Computed values

4H-SiC, Sc_{Si}–O_{i}, 4H polytype, charge +1, spin 1, on the quasi-cubic site of Si, about C1 symmetry, nucleus: Si with 4 C at 1.85 to 1.88 Å, 3.76 Å from the atom with the most spin; PBEsol on HSE06 geometries (remark: the ground state is unsure; the isotropic part lacks core polarization); Si-29 contact hyperfine constant 6.09 MHz; b(²⁹Si) (A∥ = a + 2b) -0.61 MHz